Computed values

r2SCAN meta-GGA predicts that a (001)-oriented surface of cubic NiSb2 (Pa-3) (film 12.4 angstroms in thickness) has a γ_surf of 0.6 J/m^2.